Simulation summary

Al1 Au1 Br1 N1 in R3m, no. 160
functional: vdW-DF-cx
lowest zone-center optical phonon frequency (negative if imaginary): -156.4 cm^-1

wurtzite GaN in P63mc, +3.6% biaxial strain in the (0001) plane
functional: SevenNet-0 (machine-learned potential)
lowest zone-center optical phonon frequency (negative if imaginary): 138.4 cm^-1

Sr2HfSnO6 (strontium hafnium tin oxide) in I4/m, no. 87, +2% uniaxial strain along [110]
functional: LDA
lowest zone-center optical phonon frequency (negative if imaginary): -94.96 cm^-1

PbHgS2 (lead mercury sulfide) in R3m, no. 160
functional: PET-OMat-S (machine-learned potential)
lowest zone-center optical phonon frequency (negative if imaginary): 16.44 cm^-1

KBiRu2O6 (potassium bismuth ruthenium oxide) in P4/mmm, no. 123
functional: MACE-MPA-0 (machine-learned potential)
lowest zone-center optical phonon frequency (negative if imaginary): -113.3 cm^-1

Cd3MgZn2O6 (cadmium magnesium zinc oxide) in P31m, no. 157, +0.5% uniaxial strain along [11-20]
functional: MACE-MPA-0 (machine-learned potential)
lowest zone-center optical phonon frequency (negative if imaginary): 71.76 cm^-1

Mg2SiO4 in Fd-3m, -2.4% uniaxial strain along [110], other dimensions held
functional: PBEsol
lowest zone-center optical phonon frequency (negative if imaginary): 202.3 cm^-1
mean high-frequency relative permittivity: 3.044
directionally averaged long-wavelength refractive index: 1.745
experimental value: unstrained Mg2SiO4 (forsterite): refractive index 1.67 (at 589 nm, single value for birefringent crystal)

RuCo2NiSi8 in R3m
functional: PET-OMat-S (machine-learned potential)
lowest zone-center optical phonon frequency (negative if imaginary): 74.20 cm^-1